Simulation summary

Ge₂Si₅ [#12], tin substituting for silicon (site 3 of 5), substituted fraction x = 1/30; r2SCAN50; calculated widest DOS gap near the Fermi level EF: 3.131 eV; calculated gap between the highest occupied and lowest unoccupied levels: 3.131 eV
Ag₂MgSe₄Sn [#121]; MACE-MPA-0 (machine-learned potential); E_f: -0.50 eV/atom
Fe5Co5PtNi [Imm2], neutral Fe vacancy (site 4 of 5), 24-atom cell, from the pure elements; DFT-PBEsol; energy of formation: 1.84 eV
CsAgCl2 [P4/nmm], (100) surface, 7.4 Å film; DFT (r2SCAN); ionization potential (IP): 5.54 eV
Nb2Co2GaBi [I-42d], neutral Bi-on-Ga antisite, 24-atom cell; LMBJ; calculated widest DOS gap near the Fermi level EF: 0.892 eV; calculated gap between the highest occupied and lowest unoccupied levels: 0.000 eV
Cd₈S₇Se [#25], manganese substituting for cadmium (site 2 of 6), substituted fraction x = 1/16; HSE12; calculated widest DOS gap near the Fermi level EF: 2.239 eV; calculated gap between the highest occupied and lowest unoccupied levels: 2.239 eV; M_tot per cell: 5 μ_B; largest atomic spin magnetic moment: 4.529 μ_B
BiMgRb [#129]; DD-PBE0; calculated widest DOS gap near the Fermi level EF: 0.885 eV; calculated gap between the highest occupied and lowest unoccupied levels: 0.885 eV
(101̄0) AuIr₂Mg₃Y₃ surface [#189], film thickness 6.4 Å; DFT-PBEsol; vacuum work function: 3.26 eV
RhAl3 [P63/mmc], (0001) surface, 11.6 Å film; hybrid DFT (HSE06); calculated electronic band gap: 0.00 eV
monoclinic silver(I) carbonate, phosphorus substituting for carbon, dopant: P, 25%; hybrid DFT (HSE06); calculated widest DOS gap near the Fermi level EF: 1.170 eV; calculated gap between the highest occupied and lowest unoccupied levels: 0.000 eV; vs measured: undoped Ag2CO3 (monoclinic, P21/m): band gap = 2.5 eV
Y2SiS [I41/amd], (100) surface, 11.2 Å film; r2SCAN+SOC; density of states within about 0.2 eV of the Fermi energy: 0.179 states/eV per atom
Al₈Hf₂Ir [#123], neutral interstitial carbon, 33-atom host supercell; DFT (r2SCAN); density of states within about 0.4 eV of the Fermi energy: 0.344 states/eV per atom
Mg₅S₂Se₂Te [#8]; DFT (r2SCAN); hole eff. mass (directional harmonic avg.): 0.788 m_0; excess enthalpy over a mechanical mixture of I4/m Mg₅Se₄Te and I4/m Mg₅S₄Te: 5.262 meV atom⁻¹
BaGa₄O₈Sr [#162], neutral interstitial copper, 42 atoms per supercell, pure elements as reference; r2SCAN+SOC (remark: doubtful: it includes the strain energy of another functional's geometry); energy of formation: 3.78 eV
Ni4ZnAl [C2/m], (100) surface, 3.8 Å film; HISS; density of states within about 0.2 eV of the Fermi energy: 0.589 states/eV per atom
Cu₄MgSc₂Y [#166], neutral interstitial boron, 32 atoms per supercell, pure elements as reference; DFT (r2SCAN) (remark: doubtful); energy of formation: 0.47 eV
HfN₆Ti₄Zr [#156], neutral antisite hafnium on the titanium sublattice (site 1 of 4), 48-atom host supercell; SOGGA; density of states within about 0.4 eV of the Fermi energy: 0.390 states/eV per atom
ZnPbTi4N2 [P-6m2], O substituting for N, 12.5% O; r2SCAN+rVV10; density of states within about 0.4 eV of the Fermi energy: 0.562 states/eV per atom
As₃BGaIn [#44], germanium substituting for arsenic (next to 2 B), substituted fraction x = 1/15; SevenNet-l3i5 (machine-learned potential); substitution energy: 0.34 eV
Cs2MgCrH6 [P-3m1], neutral Cs interstitial, 30-atom cell; TASK; M_tot per cell: 7.007 μ_B; largest atomic spin magnetic moment: 2.363 μ_B
Al₂Ga₃N₃P₂ [#160]; r2SCAN+SOC; calculated electronic band gap: 0.00 eV
MoIr3 [P63/mmc], Mn substituting for Mo, 1 in 6; hybrid DFT (HSE06); density of states within about 0.4 eV of the Fermi energy: 0.380 states/eV per atom; electron spin polarization in an energy window around EF: 5.55 %; M_tot per cell: 4.677 μ_B; largest atomic spin magnetic moment: 4.217 μ_B
(112̄0) CNb₂Si surface [#194], film thickness 4.8 Å; rev-vdW-DF2 (remark: doubtful: it includes the strain energy of another functional's geometry); surface energy: 2.64 J/m^2
CSi₅ [#164]; r2SCAN-L; density of states within about 0.4 eV of the Fermi energy: 0.078 states/eV per atom